r2SCAN+rVV10 predicts that initially bare AlN(10-10), after adsorbing 3.2 HBr per nm² (0.93 nm² cell) (remark: from a provisional projection) has an average H–N ICOHP of added H bonded to 1 N of -8.52 eV and an average covalent bond order ICOBI between H and N for newly added H bonded to 1 N of 0.83.